Calculated properties

Compound & System & Functional & Remark & Ionization potential [eV] \\
\hline
ordered Bi2Se0.5Te2.5 & two-dimensional structure, +1.2% uniaxial strain in its plane, at right angles to a shortest lattice vector & HSE06@PBE & - & 5.6 \\
ordered GeS0.5Se0.5 & two-dimensional structure, +0.5% uniaxial strain in its plane, at right angles to a shortest lattice vector & PBEsol & - & 4.4 \\
ordered MoS0.5Se1.5 & two-dimensional structure, +1.5% uniaxial strain along a shortest lattice vector & HSE06@PBE & doubtful & 5.4 \\
GeO & two-dimensional structure & PBE & - & 5.6 \\
LaYGeI2 & two-dimensional structure, +0.75% biaxial strain in its plane & PW91+SOC & doubtful & 4.8 \\
MoS2 & two-dimensional structure & LAK & - & 6.2 \\
WO2 & two-dimensional structure & optB88-vdW & - & 6.8 \\
As2Se3 & two-dimensional structure, +1.2% uniaxial strain in its plane, at right angles to a shortest lattice vector & PBEsol & - & 5.2 \\
Ge2PBr & two-dimensional structure & LDA & - & 5.7 \\
AlBAs2 & two-dimensional structure & PBE+D3(BJ) & - & 5.0 \\
ordered Sn0.5Ge0.5Se & two-dimensional structure, +3% biaxial strain in its plane & r²SCAN+rVV10 & - & 5.3 \\
AuBr & two-dimensional structure, +6% uniaxial strain in its plane, at right angles to a shortest lattice vector & TPSS & - & 5.4 \\